- alpha-germanium: GGA-PBEsol incompressibility 68 GPa; vs measured: bulk modulus 77 GPa (diamond structure, single crystal)
- Sn3Se2Te in P-3m1, trigonal: GGA-PBEsol incompressibility 53 GPa
- L12 TiCo3 in Pm-3m, cubic: GGA-PBEsol incompressibility 105 GPa
- Co3PdSi8 in Pmmm, orthorhombic: PET-OMat-S (machine-learned potential) incompressibility 145 GPa
- Si3Ge7 in Cm: PET-MAD-S 1.6 (machine-learned potential) incompressibility 71 GPa
- 1T-platinum diselenide in P-3m1, trigonal: optB88-vdW (remark: doubtful: it relaxed to a cell whose proportions differ from the given one's by over 8%) incompressibility 43 GPa
- Ti2Nb3N5 in R-3m, rhombohedral: MACE-MPA-0 (machine-learned potential) incompressibility 293 GPa
- SrHf7 in Pmm2, orthorhombic: GGA-PBE incompressibility 81 GPa